Calculated properties

GGA-PBEsol predicts that tetragonal O₃PbTi (+1.5% axial strain in the [001] direction) (remark: doubtful) has a conduction-band effective mass of 0.86 m_e.
GGA-PBEsol gives monoclinic GeO₈Ti₂Zr (space group #3) (uniaxial ε_[010] = +3%, ε⊥ = 0) a conduction-band effective mass of 1.08 m_e.
GGA-PBEsol gives monoclinic HfO₈Si₃ (space group #5) a conduction-band effective mass of 0.61 m_e.
GGA-PBE predicts that monoclinic GeO₃Zn (space group #15) (+3.6% axial strain in the [001] direction) has a conduction-band effective mass of 0.30 m_e.
GLLB-SC gives trigonal CdMgSSe (space group #156) (+1.2% axial strain in the [112̄0] direction) a conduction-band effective mass of 0.21 m_e.
GGA-PBE predicts that SrPbTi2O6 (space group P4/mmm) (+2.4% biaxial strain in the (001) plane, other dimensions held) (remark: doubtful) has a conduction-band effective mass of 0.69 m_e.
LAK predicts that trigonal ordered MoS₁.₅Se₀.₅ (space group #156) (biaxially strained by +3% in the (0001) plane, cell otherwise fixed) has a conduction-band effective mass of 0.59 m_e.
GGA-PBEsol predicts that rhombohedral ordered Ga₁.₅Al₀.₅O₃ (space group #155) (fixed In₃AlO₆ cell) has a conduction-band effective mass of 0.15 m_e.